* SrAu2ZnAl (space group I-4m2): r2SCAN unscreened intraband plasma energy 5.80 eV, minimum unscreened ħω_p over polarizations 4.14 eV, lowest plasmon energy 8.84 eV, −Re(ε)/Im(ε) at a wavelength of 633 nm 0.67, total solar absorptance of an opaque surface 29 %, visible light transmittance of a 10 nm film 25 %
* Sr2ScAlO5 (space group Cmc21): r2SCAN occupation n_3d per Sc atom 1.3, normalized first moment of the occupied Sc 3d projected density of states about the VBM -1.76 eV, occupation n_3p per Al atom 0.7, normalized first moment of the occupied Al 3p projected density of states about the VBM -3.07 eV, occupation n_2p per O atom 5.2, normalized first moment of the occupied O 2p projected density of states about the VBM -1.52 eV
* Zr5FePt2 (space group Pbam): r2SCAN imaginary part of the interband dielectric function at 3 eV 17, imaginary part of the interband dielectric function at 5 eV 10
* Nb4GeC2Sb (space group P-6m2): r2SCAN g(EF) 0.56 per eV per atom
* SrY2Ga2 (space group P4/mbm): r2SCAN ρ × λ (worst axis) 78.8 ×10⁻¹⁶ Ω m²
* Ni5In3Ge2 (space group Cmcm): r2SCAN average Bader charge of Ni -0.23 e, average Bader charge of In 0.36 e, average Bader charge of Ge 0.04 e
* Ag3InTiTe4 (space group P-43m): r2SCAN+rVV10 effective mass of electrons 1.90 m_e
* Tm3Ru (space group Pnma): r2SCAN intraband plasma frequency 1.89 eV, RMS Fermi velocity 2.56 ×10⁵ m/s, resistivity–mean free path product (ρλ) 37.6 ×10⁻¹⁶ Ω m², minimum unscreened plasma frequency 1.69 eV, maximum plasma frequency 2.14 eV, product of bulk resistivity and mean free path (ρ0λ) along the optimal axis 30.6 ×10⁻¹⁶ Ω m²